Q: What does HSE give for the aluminum–fluorine complex (Al_Si–F_O) in Si2N2O (disilicon dinitride oxide) in Cmc2_1 (charge -1, spin 1/2, about C1 symmetry, nucleus: N with 3 Si at 1.72 to 1.75 Å, 1.75 Å from the atom with the most spin) (remark: this charge is never the stable one)?
A: The isotropic hyperfine parameter A_iso of ¹⁴N is 8.53 MHz, the axial part b of the ¹⁴N hyperfine interaction (A∥ = a_iso + 2b) is 1.10 MHz, the ¹⁴N quadrupole coupling constant e²qQ/h is -2.40 MHz, the quadrupole asymmetry parameter is 0.18, the spin density integrated over the atom's Voronoi cell is 0.022 electrons and the local s-channel spin population (PAW-sphere projection) is 0.003 electrons.